Calculated properties

gas-phase reaction Hf(CF3)(NMe2)3 → Hf(NMe2)3 + CF3 by a collision-limit estimate on ωB97M(2)//PBE0-D3(BJ) (remark: not checked against measurements) -> log10 of an upper bound on the high-pressure rate constant in s⁻¹ (200 °C) -20.9, log10 of an upper bound on the high-pressure rate constant in s⁻¹ (300 °C) -13.9, log10 of an upper bound on the high-pressure rate constant in s⁻¹ (400 °C) -9.0
gas-phase reaction AlBr3(NCMe) → AlBr3 + MeCN, NCMe: acetonitrile by a collision-limit estimate on PBE0-D3(BJ) (remark: not checked against measurements) -> log10 of an upper bound on the high-pressure rate constant in s⁻¹ (200 °C) 4.8, log10 of an upper bound on the high-pressure rate constant in s⁻¹ (300 °C) 7.1, log10 of an upper bound on the high-pressure rate constant in s⁻¹ (400 °C) 8.7